Computed values

We ran r²SCAN+rVV10 on NaBiW2O8 (I-4, No. 82) and found that its average volume per atom is 13.0 Å³ per atom.
When SiC: 4H-SiC with 3 Cl and 1 Si added, in charge state +2, structure d86e7b is calculated with PBEsol, the energy referenced to the starting point is 0.39 eV.
When AgAlO2 (Pna21) is calculated with DFT-r2SCAN, the energy of the self-trapped hole level above the valence band maximum is 1.80 eV and the self-trapping energy EST of a hole is 0.63 eV.
We ran DFT-PBE on URuAl (P-62m, No. 189) and found that its maximum atomic magnetic moment μ_max is 1.53 μ_B, its magnetisation μ0M is 0.37 T, its magnitude of the spin polarization at the Fermi level is 56 % and its energy of the lowest non-ferromagnetic order relative to the ferromagnetic state is 32 meV per magnetic atom.
We ran DFT-r2SCAN on CaAgAs (P4/nmm) and found that its net spin moment is 0.00 μB/atom.
When an uncomplexed titanium point defect in Y2O3 with μ(O) at −2 eV relative to its reference is calculated with r²SCAN (Freysoldt) (remark: Fermi level 2 eV below the conduction edge), the formation energy is 1.04 eV.
We ran DFT-PBE on the (111) surface plane of CeRh3 (Pm-3m, No. 221) and found that its work function φ is 3.79 eV.
We ran r²SCAN+rVV10 on the (010) surface plane of CsSiN2H (Cmce, No. 64) and found that its ionization potential is 1.70 eV.
We ran r²SCAN+rVV10 on the (100) surface of WO2Cl2 (Cc) and found that its E_vac − E_VBM (semilocal DFT) is 8.28 eV and its electron affinity at the semilocal level is 5.85 eV.
When CuBe2AlTe4 (I-4, No. 82) is calculated with HSE06+D3, the formation energy is -0.42 eV/atom.
We ran DFT-PBE on ScNbN2 (R-3m, No. 166) and found that its mass density is 6.27 g/cc, its cohesive energy (E_coh) is 6.94 eV/atom and its DOS at the Fermi level is 0.37 per eV per atom.
When Pb2BeO3 (P321, No. 150) is calculated with HSE06+D3, the formation energy is -1.54 eV/atom.
We ran r²SCAN+rVV10 on the (101) surface plane of CaPd2Ge2 (I4/mmm, No. 139) and found that its work function φ is 3.42 eV.
We ran DFT-PBE on CsRhPtPb2 (Cccm, No. 66) and found that its net spin moment is 0.00 μB/atom.
When MgAl2Te4 (I-4, No. 82) is calculated with r²SCAN+rVV10, the formation energy is -0.69 eV/atom.
When Zn4SiTe6 (P-421m, No. 113) is calculated with r²SCAN+rVV10, the average volume per atom is 29.1 Å³ per atom.
We ran PBEsol on Al2O3: the α-Al2O3(0001) surface with 2 F, 2 O and 2 H added, structure 9fb915 and found that its energy referenced to the starting point is -5.15 eV.
We ran r²SCAN+rVV10 on Ir4Cd2B3 (Amm2, No. 38) and found that its mass density is 14.38 g/cc, its E_compound − E_competing phases is 24 meV atom⁻¹, its cohesive energy (E_coh) is 5.99 eV/atom and its DOS at the Fermi level is 0.24 per eV per atom.
When the (0001) surface plane of La2Th4Tc9Os3 (R-3m, No. 166) (alternative slab cut) is calculated with DFT-PBE, the E_surf is 1.37 J m-2.
We ran DFT-r2SCAN on Ca4RhAu15Pb4 (R3m, No. 160) and found that its formation energy is -0.39 eV/atom.
As measured, Hg3S2Cl2 (I213) has a band gap of 2.56 eV (indirect). When corderoite (Hg3S2Cl2) (I213, No. 199) is calculated with DFT-HSE06, the calculated energy gap is 3.14 eV.
We ran DFT-r2SCAN on TiAs (P63/mmc, No. 194) and found that its average volume per atom is 17.3 Å³ per atom.
We ran DFT-r2SCAN on CaZn3C2O8 (P21/m) and found that its formation energy is -1.70 eV/atom.
When LiGaSi2N4 (Pm) is calculated with DFT-r2SCAN, the formation energy is -1.04 eV/atom.